Calculated properties

formula, symmetry, case, functional, result
NaCl-type MnN, -, dilute solid solution of boron, r²SCAN, E_sol(B_N) 1.44 eV; enthalpy of solution of B substituting for N at the solubility limit 3.60 eV; volume change per B atom substituting for N -0.3 Å³
FeB-type TiSi, Pnma, interstitial S, r²SCAN, E_bind (single S interstitial) -2.75 eV; relaxation volume of one S interstitial 18.1 Å³; net spin moment change of the simulation cell after inserting one sulfur atom 0.00 μ_B